Computed values

[HSE06] C12H18O7 (P-1): calculated band-gap energy = 5.52 eV
[r2SCAN shifted to the HSE06 gap] PaRb5O5 (C2/c): static index of refraction (electronic only) = 1.72, high-frequency dielectric constant ε∞ = 2.97, real part of the complex refractive index at 589 nm = 1.76, zero-frequency electronic birefringence Δn(0) = 0.045, Δn(589 nm) = 0.050, Vd = 29
[r2SCAN+rVV10] Ga2Ca3Sb4 (C2/c): hull distance = 50 meV per atom, E_coh = 3.42 eV/atom, density ρ = 4.71 g/cm^3, SOC-corrected formation energy = -0.770 eV/atom
[r2SCAN] In3PtRhY3Ge (P-6) (remark: metallic, and in good metals electrons carry most of the heat): Pugh's ratio B/G = 2.02, vl = 4.45 km/s, vt = 2.43 km/s, average elastic wave velocity vm = 2.71 km/s, θD = 289 K, minimum lattice thermal conductivity = 0.66 W/m-K
[r2SCAN] Pd2Ni5Fe (I4/mmm): bulk resistivity times mean free path along the axis where the product is largest = 13.2 ×10⁻¹⁶ Ω m², spin polarization of the current = 56 %
[r2SCAN] Sr2PtScO6 (Fm-3m): volume = 12.8 Å³/atom
[r2SCAN] Al4Y3Ge2 (P-62m): volume = 20.3 Å³/atom
[r2SCAN+rVV10] PaCdKCl6 (P-31c): n(K 3p) per atom summed over filled states = 6.0, occupied K 3p band center relative to the valence band maximum = -14.49 eV, n(Cd 4d) per atom summed over filled states = 10, occupied Cd 4d band center relative to the valence band maximum = -9.14 eV, n(Pa 6d) per atom summed over filled states = 2.0, n(Pa 5f) per atom summed over filled states = 1.9
[r2SCAN] ZnZrSc2N (P4/mmm): lightness (L*) = 77, CIE a* = -2, b* coordinate in CIELAB colour space = -3, CIE 1976 a,b chroma = 4
[r2SCAN] CuLuBaS3 (Cmcm): avg. Bader vol. (Ba) = 25.6 Å3, avg. Bader vol. (Lu) = 13.5 Å3, avg. Bader vol. (Cu) = 13.0 Å3, avg. Bader vol. (S) = 27.4 Å3
[r2SCAN] cesium lithium tungstate (Cc): magnitude of CQ(Li) = 0.019 MHz, max. NQR freq. (Li) = 0.010 MHz, electric field gradient (EFG) Vzz at tungsten nuclei = -1.46 ×10²¹ V/m², quadrupole asymmetry parameter for tungsten = 0.79
[r2SCAN+rVV10] C28H40Cl4N2Nb (P1): shortest H–C bond length = 1.08 Å, shortest N–C bond length = 1.32 Å, C–C nearest-neighbor distance = 1.38 Å, shortest N–Nb bond length = 2.20 Å, shortest Nb–Cl bond length = 2.34 Å
[r2SCAN] Co2TaB4 (Immm): ΔEf = -0.48 eV/atom
[r2SCAN] Th2Ni17 (P63/mmc): Ni–Ni nearest-neighbor distance = 2.34 Å, shortest Th–Ni bond length = 2.82 Å
[r2SCAN+rVV10] Sr3Sb2O (Pbam): electric field gradient (EFG) Vzz at oxygen nuclei = 1.05 ×10²¹ V/m², quadrupole asymmetry parameter for oxygen = 1, magnitude of CQ(O) = 0.651 MHz, max. NQR freq. (O) = 0.172 MHz
[r2SCAN] Ge3Se4 (C2/m): bare Drude plasma energy = 3.34 eV, minimum unscreened ħω_p over polarizations = 3.06 eV, first (lowest) plasmon energy = 18.15 eV, αs (opaque sample) = 56 %, luminous transmittance of a 10 nm thick film = 30 %, spectral extent of optical hyperbolicity = 0.00 eV